Calculated properties

According to PBE, ordered Hg0.5Cd0.5CO3 [R-3] (+1.5% isotropic strain within the (0001) plane) has a hole effective mass (harmonic mean over directions) of 1.762 m₀, an elastic strain energy of 2.225 meV per atom and a mean in-plane stress (negative in compression) of 1.973 GPa.